{"compound": "F⁺ elimination from SiHF2⁺ in vacuum to yield SiHF", "method": "ωB97M-V//ωB97X-D3(BJ)", "remark": "not checked against measurements", "E_diss at 0 K [eV]": 14.20}
{"compound": "alpha-cristobalite SiO2 (101) surface carrying 4.9 × 10¹⁴ single silanols/cm²", "system": "band of the skeletal bend at CH bonded to two C and Hf (mixed with the bend of CH bonded to two C and Hf; skeletal bend at Hf bonded to five C, two N and O; the higher in wavenumber of 2 such; 2 modes per cell) at the reacting site after the step O-H* + HfCp(NMe2)3 → O-Hf(C5H5)(NMe2)2* + HNMe2, 1.6 nm² cell", "method": "r2SCAN+rVV10", "remark": "such values missed their lab check in r2SCAN+rVV10; the product may have lower forms", "mean harmonic wavenumber weighted by IR intensity [1/cm]": 861}
{"compound": "amorphous InGaZnO4 with 6.9 OH groups/nm²", "system": "surface O atom (bonded to Zn and Ga, and to Si of the adsorbate; 0.5 Å below the adsorbate-free surface's top heavy atom) beside reacted SiH2Cl2 (split into ClH2Si (on O) and Cl (on Ga)), coverage 0.86 per nm²", "method": "r2SCAN on r2SCAN+rVV10 geometries", "remark": "one small patch, and a learned potential made the glass; the surface is metastable, as it has a lower form; other products may be lower", "ground-state q_Bader(O) [e]": -1.47, "Bader charge on O in the core-hole state, including the charge of the hole [e]": -0.88}
{"compound": "initially bare monoclinic HfO2(-111), after adsorbing 5.3 HBr per nm²", "system": "1.31 nm² cell", "method": "r2SCAN+rVV10", "remark": "a rebuilt layer, which a real surface needn't reach", "E_vac(modified) − E_vac(unmodified), each relative to the potential deep in the slab [eV]": 1.32}
{"compound": "a-SiCN:H (39 at.% H, Si36N22C28H54)", "system": "reaction Si-N + NH3 → Si-NH2 + H-N of one molecule with one Si-N bond, at one 1.79 Å bond picked for a low product, with the attacked Si bonded to 4 N, and the leaving N to 3 Si at angles of 112° and 127° to the bond", "method": "r2SCAN+rVV10", "remark": "the glass is a bond-switching model", "ZPE(pre-reaction complex) − ZPE(free molecule) − ZPE(empty glass) [eV]": 0.04, "change in zero-point energy from the isolated gas molecule and empty glass to the transition state [eV]": 0.02, "ZPE correction to the reaction energy (from the gas-phase molecule and pristine glass) [eV]": 0.09}
{"compound": "F in place of one Si atom 1.9 Å below the Co/Si-terminated CoSi2(110) surface", "method": "rev-vdW-DF2", "remark": "metastable, as the impurity lies over 1 eV lower away from the site", "signed vertical distance of F above the clean slab's top atoms [angstrom]": -2.34, "off-site displacement of F [angstrom]": 0.56, "closest fluorine–cobalt contact distance [angstrom]": 2.11, "closest fluorine–silicon contact distance [angstrom]": 2.54, "net Bader charge of F [e]": -0.71, "maximum displacement of the host atoms [angstrom]": 0.23}
{"compound": "Al5W", "space_group": "#182", "system": "point defect V_Al, the 2b Al site", "method": "PBEsol + dilute-defect thermodynamics", "remark": "not checked against measurements", "effective E_f of the defect in stoichiometric material at low T [eV]": 1.76}
{"compound": "α-gallia", "method": "HSE06", "smallest eigenvalue of the on-site force-constant matrix of O [eV/Å²]": 9.4, "O self-force constant in the principal direction of intermediate stiffness [eV/Å²]": 15.5, "on-site force constant of O along the stiffest direction [eV/Å²]": 21.3}
{"compound": "H-terminated Ge(001)-(2×1)", "system": "neutral As atom on Ge's site, 1.28 nm² cell", "method": "HSE06-D3(BJ)//r2SCAN+rVV10", "remark": "r2SCAN+rVV10 missed its lab check", "E(layer 6) − E(layer 9) [eV]": 0.00, "segregation energy from the ninth atomic layer to the top atomic layer, with that site's H gone to the gas as ½ H2 (negative if favourable) [eV]": -1.09}
{"compound": "gas-phase silyl group transfer between CuI and Si2H6 producing Cu(SiH3) and SiH3I", "method": "ωB97M-V//ωB97X-D3(BJ)", "Eckart-barrier tunneling enhancement factor at the highest saddle point at 100 °C": 1, "Eckart-barrier tunneling enhancement factor at the highest saddle point at 200 °C": 1, "Eckart-barrier tunneling enhancement factor at the highest saddle point at 300 °C": 1, "Eckart-barrier tunneling enhancement factor at the highest saddle point at 400 °C": 1}
{"compound": "ZB indium monophosphide", "system": "point defect Ru_In, charge +1", "method": "PBEsol", "remark": "from a small supercell, whose images affect the defect strongly", "diagonal element of the isotropic on-site force-constant matrix of Ru [eV/Å²]": 17.8}
{"compound": "hydroxylated m-ZrO2(-111) slab with 4.5 bridge-bonded OH per nm² of surface", "system": "surface O atom (bonded to 3 Zr, and to Zr of the adsorbate; 1.0 Å below the adsorbate-free surface's top heavy atom) beside the adsorbed product of the step O-Zr(NMe2)3* + H2O → O-Zr(NMe2)2(OH)* + HNMe2 (earlier: Zr(NMe2)4 binds at O-H and loses NMe2 as HNMe2), coverage 0.75 per nm²", "method": "HSE06 ΔSCF on r2SCAN+rVV10 geometries", "remark": "its lab check passed, but had no case like this; the product may have lower forms", "O 1s XPS binding energy referred to the vacuum level of the surface before adsorption and calibrated to a single measured peak [eV]": 534.62, "O 1s BE shift from the substrate signal [eV]": -0.01}
{"compound": "surface reaction *HCl → *Cl + *H on the Ru(0001) surface already carrying 7.9 chlorine atoms per nm²", "system": "1.02 nm² cell", "method": "rev-vdW-DF2", "remark": "this method missed its lab check on clean surfaces' barriers", "activation barrier relative to the adsorbed reactant [eV]": 0.47, "reverse barrier height, E_b,rev, from products at infinite separation on the surface [eV]": 0.66, "energy of the activated complex relative to the reactant in the gas phase [eV]": 0.30}
{"compound": "Rh2Si", "space_group": "Pnma", "system": "(101) surface, outer planes as cut: Si/Rh/Rh/Rh at depths of 0.0/0.2/0.5/0.7 Å, number 2 by rising energy of 2 such terminations, which differ deeper down, axes: 5.5 × 3.9 × 7.4 Å", "method": "optB88-vdW//rev-vdW-DF2", "remark": "not checked against measurements", "surface energy γ [J m⁻²]": 2.2}
{"compound": "amorphous InGaZnO_x (In/Ga/Zn molar ratio 4/1/1)", "system": "In atom (bonded to 6 O; 3.77 Å from the defect) (the higher in coupling of 2 such) at an O vacancy (charge +2; the missing O was bonded to 2 In, 1 Ga and 1 Zn; nearest metals Ga at 2.3 Å, In at 2.3 Å, In at 2.5 Å, Zn at 2.7 Å and In at 3.6 Å)", "method": "HSE06 on r2SCAN geometries", "remark": "such values missed their lab check, which had only other elements; a learned potential made the glass; includes a lasting rearrangement of the glass", "¹¹⁵In quadrupole coupling C_Q (eQV_zz/h) [MHz]": 295}
{"compound": "wurtzite CdS", "space_group": "P63mc", "system": "W on Cd's site, in the growth that favours it most, with chemical potentials relative to the elements of 0 eV for W and -0.2 eV for Cd", "method": "r2SCAN+rVV10 with HSE06 band edges", "remark": "an unsure finite-size correction; not checked against measurements", "ΔE_f(q = +3) with the Fermi energy at the VBM [eV]": -0.18}
{"compound": "Cu (copper)", "space_group": "#225", "system": "Mg_Cu at the 1/2⟨110⟩ edge dislocation, Burgers vector 1/2⟨110⟩, line along ⟨112⟩, glide plane (111), one defect per 8.7 Å of line", "method": "PBEsol", "nearest-neighbor distance of Mg in the bulk [angstrom]": 2.57, "net charge on the magnesium atom from Löwdin population analysis, in the bulk [e]": 0.94}
{"compound": "GaN (hexagonal, P63mc) with 2.78% Ge occupancy on the Ga site (1.2×10²¹ cm⁻³)", "system": "periodic array of neutral dopants, at the undoped r2SCAN lattice, no spin-orbit coupling", "method": "r2SCAN", "remark": "the same calculation in HSE06 missed its lab check", "rigid-band blue shift of the absorption edge of the undoped host at the same electron density [eV]": 1.526, "electron optical mass (pristine host, rigid-band model, same carrier concentration) [m_e]": 0.463, "unscreened Drude plasma frequency of the pure host with equivalent rigid-band electron doping [eV]": 1.91}
{"compound": "gaseous CoS⁻", "system": "quintet, anion of: cobalt monosulfide", "method": "PBE0-D3(BJ)//ωB97X-D3(BJ)", "remark": "the triplet is spin-contaminated, so the true gap may differ much; a ground state's spin is unsure", "triplet–quintet electronic energy gap, E(triplet) − E(quintet) [eV]": 0.13}
{"compound": "4H-SiC", "space_group": "P63mc", "system": "vacancy on C's site, 4H polytype, hexagonal (h) C site, charge +2, no free-carrier scattering, 1e20 defects/cm³, averaged over directions", "method": "HSE06 (partly with r2SCAN force constants) + T-matrix and Boltzmann transport", "remark": "the same calculation in r2SCAN missed its lab check on dopants that give free carriers; the defect's scattering is probably a little low; from a small supercell, whose images affect the defect strongly; a lower structure may have been missed; this charge state may not be the stable one", "drop in κ_lat at T = 300 K [%]": 60, "defect contribution to the thermal resistivity at 300 K [m K/kW]": 3.1}
{"compound": "gas-phase reaction Mo(NH2)6 → Mo(NH2)5 + NH2", "method": "a collision-limit estimate on ωB97M-V//PBE0-D3(BJ)", "remark": "not checked against measurements", "log10 k_∞ (s⁻¹), upper bound, 200 °C": 5.6, "log10 k_∞ (s⁻¹), upper bound, 300 °C": 8.2, "log10 k_∞ (s⁻¹), upper bound, 400 °C": 10.0}
{"compound": "bare, unpassivated (001) surface of the C54 polymorph of TiSi2", "system": "C atom (in C2H6Ga; bonded to 3 H and Ga, and to Ti of the surface; one of 2 alike) of reacted GaMe3 (split into C2H6Ga (on Si and Ti) and CH3 (on Si and Ti)), coverage 0.64 per nm²", "method": "RPBE ΔSCF on r2SCAN+rVV10 geometries", "remark": "its lab check passed, but had no case like this; the thin slab distorts; the surface is metastable, as it has a lower form; other products may be lower", "C 1s XPS peak position on a Fermi-referenced binding-energy scale calibrated with one measured line [eV]": 284.45}
{"compound": "C2H6(ads) → 2 CH3(ads) on Mo(321)", "method": "rev-vdW-DF2", "remark": "not checked against measurements", "reaction energy at infinite separation of the adsorbed species [eV]": -1.05}
{"compound": "4H-SiC (P63mc) with N on 6.25% of the Si sites (3.0×10²¹ cm⁻³)", "system": "periodic array of neutral dopants, site beside 4 C (quasi-cubic), at the undoped r2SCAN lattice, site symmetry m, no spin-orbit coupling", "method": "LAK on r2SCAN geometries", "remark": "not checked against measurements; another form is close in energy, and other methods may prefer it; the valence band edge is ill-defined", "calculated mean energy of the majority-spin N p level in the gap (above the valence band edge) [eV]": 0.86, "calculated bottom of the majority-spin N p level in the gap (above the valence band edge) [eV]": 0.55, "calculated top of the majority-spin N p level in the gap (above the valence band edge) [eV]": 1.14, "fractional occupation of the in-gap N p level in the majority spin channel [%]": 100, "share on N of the majority-spin N p level in the gap [%]": 33}